1. gas-phase ion-pair formation e⁻ + iPr-amd → (CH3)2CHNC(CH3)NC(CH3)2⁺ + H⁻ + e⁻, parent molecule: the neutral radical of the N,N'-diisopropylacetamidinato ligand: B2GP-PLYP-D3(BJ)//ωB97X-D3(BJ) (remark: not checked against measurements) thermochemical threshold at 0 K 8.49 eV